DFT results

## orthorhombic Co<sub>2</sub>HfCSi (space group Cmcm, #63), neutral carbon monovacancy (V<sub>C</sub>), 30 atoms per supercell, pure elements as reference
r2SCAN+rVV10 results
defect formation energy: 0.66 eV

## Cs2KCuF6 (space group Fm-3m)
PBEsol+DMFT results
largest screened d-shell local moment in the paramagnetic phase: 1.796 Bohr magnetons
max. instantaneous d moment: 1.843 Bohr magnetons

## Mg3Zn5O8 (space group Pm), neutral O vacancy (site 4 of 8), 32-atom cell, from the pure elements
SevenNet-0 (machine-learned potential) results
defect formation energy: 4.60 eV

## monoclinic Au<sub>4</sub>Cu<sub>2</sub>Zn<sub>3</sub> (space group C2/m, #12)
r2SCAN+SOC results
E<sub>f</sub>: -0.16 eV atom⁻¹

## CuC<sub>4</sub>N<sub>2</sub>H<sub>4</sub>Cl<sub>2</sub>, neutral carbon-on-nitrogen antisite defect (C<sub>N</sub>) in a sheet, periodic cell with 26 atoms
TASK results
total magnetization of the cell: 1 Bohr magnetons
largest atomic spin magnetic moment: 0.572 Bohr magnetons

## rhombohedral SrSbO<sub>3</sub> (space group R3, #146)
PBEsol results
remark: doubtful: the cell is unstable against strain in DFT
stiffness matrix element C11: 124.8 GPa
stiffness matrix element C12: 168.6 GPa
stiffness matrix element C13: 60.84 GPa
stiffness matrix element C33: 125.3 GPa
stiffness matrix element C44: 40.38 GPa

## hexagonal CaNi<sub>2</sub>Ga(10-10) surface (space group P6<sub>3</sub>/mmc, #194), 10.6 Å thick film
vdW-DF2 results
remark: doubtful
electronic DOS in a window of about ±0.2 eV centered on the Fermi energy: 0.767 states/eV per atom

## tetragonal CaRh<sub>2</sub>Al<sub>2</sub> (space group P4/nmm, #129), neutral rhodium monovacancy (V<sub>Rh</sub>) (5-fold site), periodic cell with 30 atoms
SCAN results
electronic DOS in a window of about ±0.4 eV centered on the Fermi energy: 0.373 states/eV per atom

## hexagonal Mg<sub>3</sub>Y<sub>3</sub>Zn<sub>2</sub>Al (space group P-62m, #189)
HISS results
electronic DOS in a window of about ±0.2 eV centered on the Fermi energy: 0.365 states/eV per atom

## cubic Rb<sub>2</sub>ReCl<sub>6</sub>(111) surface (space group Fm-3m, #225), 23.0 Å thick film
HSEsol results
remark: not the ground state; doubtful: it includes the strain energy of another functional's geometry
surface energy: 0.07 J m-2

## tetragonal Y<sub>2</sub>IrNi<sub>3</sub>As<sub>4</sub> (space group P-4m2, #115), lead on the arsenic site (Pb<sub>As</sub>) (site 1 of 3), site fraction 1/16
SCAN+rVV10 results
electronic DOS in a window of about ±0.4 eV centered on the Fermi energy: 0.485 states/eV per atom

## NbRuCoAg (space group Pmmm)
optB86b-vdW results
remark: doubtful: the average over energy may be far from the value at the Fermi level itself, and can even change the other way
electron spin polarization in an energy window around E<sub>F</sub>: -41.28 %

## tetragonal NbMnPd<sub>14</sub> (space group P4/mmm, #123), neutral palladium monovacancy (V<sub>Pd</sub>) (site 2 of 5), periodic cell with 32 atoms
PBEsol results
electronic DOS in a window of about ±0.4 eV centered on the Fermi energy: 1.073 states/eV per atom
electron spin polarization in an energy window around E<sub>F</sub>: 0.47 %
total magnetization of the cell: 8.752 Bohr magnetons
largest atomic spin magnetic moment: 3.839 Bohr magnetons

## Cd2Zn4S3Se3 (space group Cm)
r2SCAN results
E<sub>f</sub>: -0.85 eV atom⁻¹

## monoclinic SnPtO<sub>4</sub> (space group C2/m, #12)
HSE06+D3 results
lattice parameter along the a axis: 8.831 Å
unit-cell parameter b: 3.154 Å
lattice parameter c: 5.441 Å
mass density: 8.475 g/cm3
⟨d<sub>NN</sub>⟩: 2.026 Å
conventional unit cell angle β: 102.3 °

## Sr2Zn4InAl3 (space group P-4m2), neutral Sr interstitial, 30-atom cell, from the pure elements
HSE06 results
remark: doubtful: it includes the strain energy of another functional's geometry
defect formation energy: 3.58 eV

## tetragonal La<sub>2</sub>AgSi<sub>2</sub> (space group P4/mbm, #127)
BEEF-vdW results
electronic DOS in a window of about ±0.4 eV centered on the Fermi energy: 0.605 states/eV per atom

## trigonal W<sub>2</sub>Mo<sub>2</sub>STe<sub>7</sub> (space group P3m1, #156), chromium on the tungsten site (Cr<sub>W</sub>) (next to 6 Te), site fraction 1/6
MACE-MPA-0 (machine-learned potential) results
remark: doubtful: it includes the strain energy of another functional's geometry
substitutional energy: 0.44 eV

## Mo2STeSe2 (space group Pm)
r2SCAN+rVV10 results
E<sub>f</sub>: -0.64 eV atom⁻¹

## CsAgS3 (space group C2/c)
r2SCAN results
electron effective mass m*: 0.52 m_0

## orthorhombic CdZn<sub>4</sub>S<sub>3</sub>Te<sub>2</sub> (space group Imm2, #44)
PBEsol results
speed of sound (shear waves, polycrystal): 2.204 km s⁻¹
Debye characteristic temperature from elastic data: 256.5 K

## Sc2AlSi2 (space group C2/m), Ga substituting for Si, 1 in 12
HSE06 results
electronic DOS in a window of about ±0.4 eV centered on the Fermi energy: 0.377 states/eV per atom

## Si-III, substitutional palladium (Pd<sub>Si</sub>), site fraction 1/64
PET-OMat-S (machine-learned potential) results
substitutional energy: -0.11 eV

## cubic BaPdGe(001) surface (space group P2<sub>1</sub>3, #198), 6.7 Å thick film
MACE-MPA-0 (machine-learned potential) results
surface energy: 0.71 J m-2